Simulation summary

tetragonal BiOCl (space group P4/nmm) by r2SCAN+D4 (remark: doubtful: it includes the strain energy of another functional's geometry) → formation energy -1.51 eV per atom [expt.: formation enthalpy -366.9 kJ/mol (298.15 K)]
HfSnS2Se2 (space group Pm), sheet, 1 layer by PBE+D3(BJ) → formation energy -0.85 eV per atom